First-principles data

- tetragonal AlY<sub>2</sub>O<sub>4</sub> (I4/mmm): r2SCAN meta-GGA net magnetic moment μ 0.0 μB/atom